Calculated properties

According to r²SCAN+rVV10, MgZn2Be2Te5 (Pc) has a formation enthalpy of -0.57 eV atom⁻¹.
According to r2SCAN, the silver ruthenium oxide Ag4RuO5 (P4/mbm) has a formation enthalpy of -0.48 eV atom⁻¹.
According to r2SCAN, Ca5CAs2 (P2_1/c) has a formation enthalpy of -0.79 eV atom⁻¹.
At the r2SCAN level, the nickel copper silicide NiCuSi2 (Cmcm) shows a formation enthalpy of -0.27 eV atom⁻¹.
According to r2SCAN, the lanthanum tantalum copper silicide LaTaCuSi (Pmmm) has a formation enthalpy of -0.46 eV atom⁻¹.
At the r2SCAN level, the scandium tungsten nitride Sc3WN5 (Pnma) shows a formation enthalpy of -1.33 eV atom⁻¹.
According to HSEsol, the cesium rubidium telluride CsRbTe (P-62m) has a formation enthalpy of -1.14 eV atom⁻¹.
At the r2SCAN level, the barium iron telluride BaFeTe3 (Pca2_1) shows a formation enthalpy of -0.83 eV atom⁻¹.
According to r2SCAN, Mg6As (Pmm2) has a formation enthalpy of -0.23 eV atom⁻¹.
At the r²SCAN+U level, Mn2GeWO6 (P21/c) shows a formation enthalpy of -1.94 eV atom⁻¹.
At the r²SCAN+rVV10 level, CrPoI (P-3m1) shows a formation enthalpy of -0.43 eV atom⁻¹.
According to r2SCAN, the indium titanium oxide InTiO (P321) has a formation enthalpy of -1.71 eV atom⁻¹.
According to r2SCAN, the scandium titanium nitride ScTi4N5 (R-3m) has a formation enthalpy of -1.99 eV atom⁻¹.
At the r2SCAN level, the yttrium iridium boride YIrB (P2_1/c) shows a formation enthalpy of -0.81 eV atom⁻¹.
At the r²SCAN+rVV10 level, HfGe4Bi5 (P2/m) shows a formation enthalpy of 0.00 eV atom⁻¹.
At the r2SCAN level, tetragonal MnCuAs (P4/nmm) shows a formation enthalpy of -0.24 eV atom⁻¹.